Q: What does HSE06 give for Au-site Mn in AuCo₃N (Pm3̄m, cubic) (on 1 of 8 sublattice sites)?
A: The net spin magnetic moment per cell is 44.67 Bohr magnetons and the maximum local spin moment is 4.081 Bohr magnetons.

Task: estimate the r2SCAN result for MgHg2SSe2 (Cmc21).
Answer: V/N 27.1 Å³ per atom

Task: estimate the r²SCAN+SOC result for a neutral Rh vacancy in Hf2Rh (Fd-3m) (24-atom cell, Rh-rich) (remark: doubtful: it includes the strain energy of another functional's geometry).
Answer: formation energy 3.39 eV

Task: estimate the HISS result for a (101̄1)-oriented surface of CuCo (R3̄m, rhombohedral) (6.4 Å thick film) (remark: doubtful: the run may have ended in a false, metastable or unconverged electronic or spin state).
Answer: net spin moment 0.99 μB per atom

Task: estimate the r²SCAN+D3(BJ)-ATM result for a (100)-oriented surface of SnAg₂CaS₄ (I4̄2m, tetragonal) (15.3 Å thick film).
Answer: E_vac − E_CBM 4.23 eV

Task: estimate the TM result for a (001) film of Ba3Au2Ge4 (about 9 Å thick (on the ordered crystal's own axes), with Ca for the outermost Ba).
Answer: E_vac − EF 3.87 eV

Task: estimate the HSE06 result for the (110) surface of AuSb (Fm-3m) (10.0 Å film).
Answer: calculated band-gap energy 0.00 eV

Task: estimate the r2SCAN result for a (112̄0)-oriented surface of TlYSeTe (P6̄m2, hexagonal) (10.5 Å thick film).
Answer: E_vac − E_CBM 2.88 eV

Task: estimate the HSE06 result for a (010)-oriented surface of CdSrRaSb₂ (Cmc2₁, orthorhombic) (9.4 Å thick film).
Answer: average distance from each atom to its closest neighbor 3.111 Å, film thickness t from the outermost nuclear positions 7.218 Å and shortest interatomic distance 2.856 Å

Q: What does r2SCAN give for a neutral Cu-on-Sc antisite (site 1 of 4) in Cu₂PdSc₈ (C2/m, monoclinic) (33-site supercell, all Δμ = 0 relative to the elemental phases)?
A: The formation energy is 0.30 eV.

Task: estimate the HISS result for ordered Hf₀.₅Ti₀.₅NiCuGa (P4̄m2, tetragonal).
Answer: N(E) within ~0.4 eV of EF 0.281 states/eV per atom

Q: What does HSE06 give for a neutral vacant Pt site in a sheet of NiPt₃O₈ (36-site supercell) (remark: doubtful)?
A: The E_vac − E_CBM is 7.18 eV.

Task: estimate the SCAN+rVV10 result for SnNbS₂Se₂ (P3̄m1, trigonal).
Answer: N(E) within ~0.4 eV of EF 0.301 states/eV per atom

Q: What does BEEF-vdW give for Ru3CoNi2 (Cm)?
A: The N(E) within ~0.2 eV of EF is 1.093 states/eV per atom.

Q: What does LDA give for a (100)-oriented surface of Ga₂PdIrSr (P4/nmm, tetragonal) (6.5 Å thick film) (remark: doubtful)?
A: The N(E) within ~0.2 eV of EF is 0.601 states/eV per atom.

Q: What does MACE-MPA-0 (machine-learned potential) give for BaCu2InSe4 (I-42m)?
A: The E_form is -0.71 eV/atom.

Q: What does PBEsol give for a neutral La vacancy in KLaFe2O6 (P4/mmm) (40-atom cell)?
A: The N(E) within ~0.4 eV of EF is 0.367 states/eV per atom, the spin polarisation near the Fermi level is -13.58 % and the maximum local spin moment is 2.505 Bohr magnetons.

Q: What does rVV10 give for a (112̄0)-oriented surface of ordered In₀.₇₅Al₀.₂₅Sb (P3m1, trigonal) (11.3 Å thick film)?
A: The E_vac − E_CBM is 4.03 eV.

Task: estimate the BLYP result for a neutral vacant Ti site in InRh₄TiMg₂ (P4/mmm, tetragonal) (32-site supercell).
Answer: N(E) within ~0.4 eV of EF 0.413 states/eV per atom

Q: What does LDA give for a neutral Pt-on-Al antisite (site 4 of 4) in Al₄Pt₂WTi (Pmm2, orthorhombic) (32-site supercell)?
A: The N(E) within ~0.4 eV of EF is 0.650 states/eV per atom.

Task: estimate the r2SCAN result for a neutral vacant O site (site 3 of 6) in Ti₂HfO₆ (P1, triclinic) (36-site supercell) (remark: doubtful: two programs disagree under PBEsol).
Answer: net spin magnetic moment per cell 2 Bohr magnetons

Q: What does PET-OMat-S+D3(BJ) (machine-learned potential) give for Cs2AuP (Cmcm)?
A: The V/N is 34.3 Å³ per atom.

Q: What does LDA+U give for MnRb₂F₅ (P4/mmm, tetragonal) (remark: not the ground state)?
A: The calculated band-gap energy is 1.75 eV.

Q: What does vdW-DF3-opt1 give for the (010) surface of V2CuGa (P21/m) (9.4 Å film) (remark: doubtful: it includes the strain energy of another functional's geometry)?
A: The γ_surf is 2.19 J/m2.